| Compound | Space group | Case | Theory | Remark | Result |
|---|---|---|---|---|---|
| non-crystalline InGaZnO4 | - | O atom (neighbours Zn at 1.92 Å (which has 4 O), Zn at 2.05 Å (5 O), In at 2.10 Å (4 O), In at 2.36 Å (6 O); 2.94 Å from the defect) at an O vacancy (charge +1; the missing O was bonded to 2 In, 1 Ga and 1 Zn; nearest metals Zn at 2.2 Å, In at 2.2 Å, In at 2.4 Å, Ga at 2.8 Å and Zn at 3.2 Å) | r2SCAN meta-GGA | a learned potential made the glass; it may ionize in a larger cell; this form is never the stable one in HSE06 | net s spin on the atom (in its PAW sphere) 0.007 electrons; net p spin on the atom (in its PAW sphere) 0.059 electrons |
| B2 AuCd | - | r2SCAN-optimized geometry | LAK | the lattice has imaginary phonons at 295 K in one or more functionals | mean Fermi velocity 16.0 ×10⁵ m/s |
| TiAl (titanium aluminide) | P4/mmm, No. 123 | B trapped at a vacancy of Ti, B with 4 Ti and 8 Al neighbors, incl. Ti vacancy formation, μ_B from B2H6 with H2 as product, μ_Ti from pure Ti | PBEsol on rescaled r2SCAN geometries | not checked against measurements; run without spin, though r2SCAN would give the crystal moments; it has a very soft mode at the vacancy, so its vibrations are rough | solution energy (with zero-point energy from r2SCAN) 1.33 eV |
| the gas-phase dissociative ionization e⁻ + PtCl(CO)2 → PtCl(CO)⁺ + CO + 2 e⁻ | - | - | ωB97M-V//ωB97X-D3(BJ) | not checked against measurements | thermochemical threshold energy at 0 K 10.70 eV |